Calculated properties

| Compound | Space group | Case | Method | Remark | Result |
|---|---|---|---|---|---|
| alpha-quartz SiO2 | P3221 | S on O's site next to a vacancy of O, charge -1, spin 1/2, about C1 symmetry, nucleus: Si with 2 O at 1.66 to 1.69 Å, 1 S at 2.15 Å and 1 Si at 2.37 Å, with the most spin | PBEsol on HSE06 geometries | a lower, rearranged state exists; the isotropic part lacks core polarization | isotropic part of the ²⁹Si hyperfine tensor -566 MHz; anisotropic ²⁹Si hyperfine constant b (A∥ = a + 2b) -22.1 MHz |
| clean Ir(111) surface | - | Cl atom (in Cl2MoO; bonded to Mo, and to Ir of the surface) of the adsorbed product of the step MoO2Cl2 → MoOCl2* + O*, coverage 0.98 per nm² | RPBE ΔSCF on r2SCAN+rVV10 geometries | its lab check passed, but had no case like this; the product may have lower forms | Cl 2p3/2 core-level binding energy (CLBE, Fermi-level reference, aligned to one measured peak) 198.68 eV |
| In-Ga-Zn oxide (amorphous, 5:1:3 metal atomic ratio) | - | Ga atom (bonded to 4 O; 2.74 Å from the defect) at interstitial H (charge -1; as a hydroxyl; nearest metals Zn at 2.6 Å, Zn at 2.6 Å, In at 2.6 Å, In at 2.6 Å and Ga at 2.7 Å) | HSE06 on r2SCAN geometries | such values missed their lab check; a learned potential made the glass; metals trap two of the electrons, and in HSE06 such forms are almost never as stable as charge +1; includes a lasting rearrangement of the glass | ⁷¹Ga quadrupole coupling C_Q (eQV_zz/h) -8.2 MHz |
| aqueous-phase conversion of [Fe(H2O)6]³⁺ to [Fe(C6H19N4)(OH)(H2O)2]³⁺ by uptake of neutral C6H18N4 and loss of 3 H2O | - | ligand, in any protonation state: triethylenetetramine | ωB97M-V/SMD//B3LYP-D4 with no outer waters | this method missed its lab check; the method's mean absolute error on like measurements is 9.3 log units | decadic logarithm of the complexation constant at 25 °C 35.6; standard Gibbs free energy of reaction at 25 °C -203.0 kJ mol⁻¹ |
| lone Cl atom on free-standing graphene missing two adjacent carbon atoms | - | at the transition state for passing through | r2SCAN+rVV10 | bonds of the sheet break open | total spin moment Ms 1 μ_B |
| perovskite-type BaTiO3 in which strontium replaces 4 of the barium atoms and hafnium replaces 4 of the titanium atoms in 8 formula units | - | one quasi-random cell, stress-free, space group P1, pseudocubic axes a ≤ b ≤ c | LDA | not checked against measurements | unit cell parameter a 3.986 angstrom; lattice constant b 4.005 angstrom; lattice parameter c 4.009 angstrom; cell volume per formula unit 64.01 Å^3; mean angle subtended at a shared anion by adjacent octahedral cations 167.5 degrees; max. cell-angle deviation from 90° 0.2 degrees |
| ordered In0.5Ga0.5As | - | primary knock-on gallium atom, CuAu-ordered zinc blende structure, bonded to 4 As, 144-atom cell at 0 K, kicked about 3° off [100], 51° from pointing at a bonded neighbour, on a line that passes 1.9 Å from the As atom 4.5 Å ahead, one trajectory after a recoil of 17.2 eV | r2SCAN molecular dynamics | - | final number of arsenic vacancies (V_As) 0.00; final number of gallium vacancies (V_Ga) 1; final number of indium vacancies (V_In) 0.00; number of displaced atoms remaining (interstitial, off-site or antisite) 1; number of atoms that replaced another atom of the same element 1; final PKA displacement 5.7 angstrom |
| diffusion of the N self-interstitial along the Σ13 (510)[001] symmetric tilt grain boundary in rock-salt TiN | - | - | r2SCAN | not checked against measurements; may depend on the cell's width | diffusion barrier along [1-50] 4.30 eV; minimum migration barrier over directions, relative to the bulk value 0.46 eV; migration barrier in the easiest direction minus the bulk's, plus the segregation energy -4.42 eV |
| bare Ag(111) surface | - | ordered monolayer of the carboxylic acid C12H24O3 (R-COOH → RCOO* + ½ H2, R = 11-hydroxyundecyl), 3.97 molecules per nm², 2 per cell | BEEF-vdW on rev-vdW-DF2 geometries | this kind of calculation missed its lab check; such changes were mostly too negative | ΔΦ -0.30 eV |
| bare Al(111) surface | - | ordered monolayer of the alkyne C6H10 (R-C≡CH → RCC* + ½ H2, R = butyl), 4.84 molecules per nm², 1 per cell | rev-vdW-DF2 | - | N_gauche in the tails 0 per cell; average number of bonds formed with the substrate 2 per molecule; average adsorbate–substrate bond length d(C–Al) 2.18 angstrom |
| amorphous In-Ga-Zn oxide (In:Ga:Zn = 1:1:2) | - | Zn atom (bonded to 4 O; 2.34 Å from the defect) at interstitial H (charge -1; as H on metal; nearest metals Ga at 1.7 Å, Zn at 1.8 Å, Zn at 2.3 Å, Ga at 2.4 Å and Ga at 3.5 Å) | LAK on r2SCAN geometries | such values missed their lab check; a learned potential made the glass; usually not the lowest form at this charge | zinc-67 quadrupolar coupling C_Q -17.5 MHz |
| wurtzite Al0.67Sc0.33N(0001) film sandwiched between two Mo(110) electrodes under short-circuit boundary conditions | - | 8 cation planes thick, ordered alloy with zigzag chains of the rarer cation, bcc Mo strained to fit the film, abrupt single-domain model, with Ta in place of the metal of the electrode's first plane at its top interface, polarized toward the top interface | PBEsol on r2SCAN+rVV10 geometries | not checked against measurements | change in the top-interface n-type Schottky barrier height relative to the unmodified interface 0.02 eV |
| RuCp2 adsorbed on bare Si0.5Ge0.5(100), with buckled dimers (p(2×2)) | - | coverage 0.82 per nm², intact | r2SCAN+rVV10 | partly dissociated, with a bond stretched by over 18%; one random arrangement of the alloy; some Bader basins are ill defined | sum of the net atomic Bader charges over the adsorbate -0.91 e |
| OH- and H-passivated Si(100)-2×1 (one of each per dimer, OH lining one side of the row and H the other) | - | O atom (in C3HCoNO4; bonded to N, and to Si of the surface) of reacted Co(CO)3(NO) (turned into C3HCoNO4 (with H from the slab, on Si)), coverage 0.85 per nm² | r2SCAN ΔSCF on r2SCAN+rVV10 geometries | not checked against measurements; the surface is metastable, as it has a lower form; other products may be lower | O 1s BE shift, initial-state part (reference: O bonded to N in gas-phase Co(CO)3(NO)) -2.50 eV |
| amorphous GaZnO_x (Ga/Zn = 1/5) | - | O atom (bonded to 1 Ga and 2 Zn; 3.36 Å from the defect) at interstitial H (charge -1; as H on metal; nearest metals Zn at 1.7 Å, Zn at 1.8 Å, Zn at 2.9 Å, Zn at 3.0 Å and Ga at 3.1 Å) | LAK on r2SCAN geometries | such values missed their lab check; a learned potential made the glass; usually not the lowest form at this charge | ¹⁷O NMR quadrupolar coupling parameter C_Q 3.82 MHz |
| Cl at the (10-13)[1-210] symmetric tilt grain boundary in hcp Ru | - | substituting for Ru, 1.5 solute atoms per nm² | r2SCAN + Landauer transport | this method missed its lab check on pure metals' clean boundaries; may not be converged | change in specific resistance relative to the clean grain boundary 0.099 fΩ m²; Sharvin-corrected specific resistance 0.418 fΩ m²; average probability of electron reflection 42.4 %; Landauer G/A 1.015 ×10¹⁵ S/m² |
| bare Mo(110) | - | band of the symmetric N-H stretch of NH2 bonded to two Mo (one mode per cell) at the reacting site before the step NH2* → NH* + H* (earlier: NH2 is adsorbed alone), 1.1 nm² cell | r2SCAN+rVV10 | such values missed their lab check in r2SCAN+rVV10 | ω_harm 3409 cm⁻¹; anharmonic wavenumber ν̃_anh (Morse approximation) 3240 cm⁻¹; harmonic vibrational frequency upon H-to-D isotopic substitution 2463 cm⁻¹ |
| (001)-oriented polar orthorhombic HfO2 (space group Pca2_1) between short-circuited (110)-oriented tungsten electrodes | - | 8 cation planes thick, bcc W strained to fit the film, abrupt single-domain model, polarization counted from cubic fluorite, with 1/2 N added for each outermost cation at its top interface, polarized toward the top interface | PBEsol on r2SCAN+rVV10 geometries | not checked against measurements | change in conduction band offset at the top electrode relative to the stoichiometric interface -0.34 eV |
| substitutional C on the Si site near the Al2O3/4H-SiC(0001) interface | - | 1.0 Å into the 4H-SiC from interface 1, the Si face, (0001), of 4H-SiC against Al2O3, at a site bonded to 3 C + 1 O, Fermi level at the VBM of 4H-SiC, against graphite and Si | HSE06 | one site in one model; not checked against measurements | formation energy of the defect with charge q = +1 4.39 eV |
| (111)-oriented CaF2 surface | - | reaction Ca* + F* + HNMe2(g) → Ca(NMe2)* + HF(g) at a top Ca atom (originally bonded to 7 F), 1.52 nm² cell | r2SCAN+rVV10 | not checked against measurements | ligand-uptake reaction energy 2.20 eV |
| an O vacancy near the interface of HfO2/SiO2 on Si0.75Ge0.25(001) strained to Si | - | 2.6 Å into the amorphous SiO2 from interface 1, the upper (001) face of Si0.75Ge0.25 against SiO2, total charge 0, reaction: among the atoms of Si-Si + a free H atom, a step that breaks Si-H and forms Si-Si and Si-H | r2SCAN+rVV10 | one path at one site in one model; the start was held apart, and is no minimum; not checked against measurements | IS energy w.r.t. neutral site + H atom at infinite separation -0.74 eV |
| In-Ga-Zn oxide (amorphous, 1:2:1 metal atomic ratio) | - | Ga atom (bonded to 4 O; 2.87 Å from the defect) at an O vacancy (charge +2; the missing O was bonded to 2 Ga and 1 Zn; nearest metals Zn at 2.1 Å, Ga at 2.3 Å, Ga at 2.9 Å, Ga at 3.0 Å and Zn at 3.7 Å) | HSE06 on r2SCAN geometries | such values missed their lab check; a learned potential made the glass; the sign means little, as η is near 1 | ⁷¹Ga quadrupole coupling C_Q (eQV_zz/h) 21.8 MHz |
| clean (001)-oriented C54 TiSi2 surface | - | C atom (bonded to N and 3 C; C-N 1.49 Å, C-C 1.53 to 1.54 Å) of intact adsorbed W(NtBu)2(NMe2)2, coverage 0.64 per nm² | RPBE ΔSCF on r2SCAN+rVV10 geometries | its lab check passed, but had no case like this; the thin slab distorts; the surface is metastable, as it has a lower form; partly dissociated, with a bond stretched by over 18%; a bond of the surface opens | C 1s core-level binding energy (CLBE, Fermi-level reference, aligned to one measured peak) 285.61 eV |
| In-Ga-Zn oxide (amorphous, 1:3:6 metal atomic ratio) | - | O atom (bonded to 4 Zn; 3.07 Å from the defect) at an O vacancy with one H 4.2 Å away (charge -1; as H on metal; the missing O was bonded to 1 Ga and 3 Zn; the metals nearest to the vacant site are Zn at 1.4 Å, Zn at 1.4 Å, Zn at 1.6 Å, Zn at 3.4 Å and Zn at 3.4 Å) | r2SCAN | such values missed their lab check; a learned potential made the glass; metals trap two of the electrons, and in HSE06 such forms are almost never as stable as charge +1; the sign means little, as η is near 1 | ¹⁷O NMR quadrupolar coupling parameter C_Q 2.15 MHz; ηQ 0.93 |
| PtAl2 | Fm-3m | fluorite-type structure, in tension along [110], other stresses relaxed | r2SCAN | past the first instability in r2SCAN | ΔV/V0 at 17.5% tensile strain 9.5 % |
| aminated monoclinic HfO2(001) with 3.8 × 10¹⁴ cm⁻² bridging NH2 and 3.8 × 10¹⁴ cm⁻² bridging OH | - | surface Hf atom (bonded to 6 O and N, and to F of the adsorbate; 1.5 Å below the adsorbate-free surface's top heavy atom) beside intact adsorbed BF3, coverage 0.95 per nm² | r2SCAN on r2SCAN+rVV10 geometries | the surface is metastable, as it has a lower form | ground-state Bader charge of Hf 2.66 e; Bader atomic charge q(Hf) in the core-hole final state, hole charge counted 2.79 e |
| unsupported ultrathin film of alpha-phase Al2O3 (corundum, R-3c) consisting of 7 cation layers parallel to (0001) | - | indexed on a 4.8 × 4.8 × 13.0 Å cell, 2×2 cell, bare, doped with 2 Ca for Al and 1 O vacancy per 78 Å² cell, dopants in the outermost cation layer | r2SCAN+rVV10 | not checked against measurements; the k-mesh can miss a band edge | IE (dopant-side face) 6.41 eV; ionization energy at the surface far from the dopants 5.21 eV; electron affinity (E_vac − EC), near-dopant face 2.47 eV; far-side electron affinity 1.27 eV; computed bandgap (counting any surface states) 3.9 eV |
| amorphous In-Ga oxide (In:Ga = 1:5) | - | O atom (bonded to 2 Ga; to 1 In and 2 Ga without the defect; 3.68 Å from the defect) at interstitial H (charge +1; as a hydroxyl; nearest metals Ga at 2.4 Å, Ga at 2.5 Å, Ga at 2.7 Å, Ga at 2.7 Å and In at 3.5 Å) | r2SCAN | not checked against measurements; a learned potential made the glass; includes a lasting rearrangement of the glass; without the cell's charged background, about 0.2 eV higher per unit of positive charge; with the core hole its sign may differ | initial-state O 1s core-level binding energy shift relative to the O average in the defect-free film -0.41 eV; initial-state chemical shift of the O 1s XPS binding energy from the same atom's defect-free value -0.66 eV |
| In-Ga-Zn oxide (amorphous, 3:2:1 metal atomic ratio) | - | Ga atom (bonded to 4 O; 3.77 Å from the defect) at interstitial H (charge -1; as a hydroxyl; nearest metals Ga at 2.6 Å, In at 2.7 Å, In at 2.8 Å, In at 3.0 Å and In at 3.4 Å) | LAK on r2SCAN geometries | such values missed their lab check; a learned potential made the glass; it may ionize in a larger cell; metals trap two of the electrons, and in HSE06 such forms are almost never as stable as charge +1 | ⁷¹Ga quadrupole coupling C_Q (eQV_zz/h) 15.4 MHz |
| surface reaction between RhCl(PF3)2* and BH2* giving Rh(PF3)2* and BH2Cl* on rhodium (100) | - | - | optB88-vdW//rev-vdW-DF2 | the same calculation in rev-vdW-DF2 missed its lab check; a bond is so stretched that an adsorbate may be little more than its pieces; only an estimate, as no saddle converged; further bonds break past the saddle; the top lies below the separated reactants or products | ETS − EIS, with the reactants adsorbed separately as the initial state 0.60 eV |
| amorphous In-Ga-Zn oxide (In:Ga:Zn = 4:1:1) | - | Ga atom (neighbours O at 1.80, 1.83 and 1.90 Å; H at 1.69 Å; nearest metal Zn at 2.87 Å; 1.6 Å from the defect) at an O vacancy holding one H (charge +1; as H on metal; the missing O was bonded to 2 In, 1 Ga and 1 Zn; nearest metals Ga at 1.6 Å, Zn at 2.1 Å, In at 2.4 Å, In at 2.5 Å and Ga at 3.2 Å) | r2SCAN | such values missed their lab check; a learned potential made the glass | ⁷¹Ga quadrupole coupling C_Q (eQV_zz/h) 23.0 MHz; ηQ 0.76 |
| aqueous Zr(OH)F2-OZr(OH)3 + H3PO4 reaction (Zr–O cleavage, ZrO2 cluster model) | - | 3 further explicit waters, etchant at 1 mol/L, an alternative to the lowest path found, a path on which the metal first binds the new group | r2SCAN-D4/SMD//B3LYP-D4 | this method missed its lab check; the metal has fewer neighbors than in many solids, so may react far more easily than its film; the metal may hold too few waters; ωB97M-V's barriers on metals are below measured ones; forms with a further bridge, which can be much lower, were left out | Δ‡G at 25 °C (greatest increase from the reactants or any preceding local minimum) 54.6 kJ mol⁻¹ |